{"formula": "MgZnO2", "sg": "Pmn21", "case": "(100) surface, 8.3 Å film", "xc": "DFT (PBE)", "surface formation energy [J m-2]": 1.11}
{"formula": "ordered Sc₀.₅Al₀.₅N", "sg": "No. 123", "case": "(110)-oriented surface, 4.3 Å film", "xc": "SCAN", "remark": "doubtful: it includes the strain energy of another functional's geometry", "surface formation energy [J m-2]": 1.25}
{"formula": "AlIn₂P₂As", "sg": "No. 44", "case": "(100)-oriented surface, 6.2 Å film", "xc": "r2SCAN meta-GGA", "remark": "doubtful: it includes the strain energy of another functional's geometry", "surface formation energy [J m-2]": 0.81}
{"formula": "B2 TiRu", "case": "(110)-oriented surface, 6.5 Å film", "xc": "r2SCAN meta-GGA", "remark": "doubtful: it includes the strain energy of another functional's geometry", "surface formation energy [J m-2]": 2.81}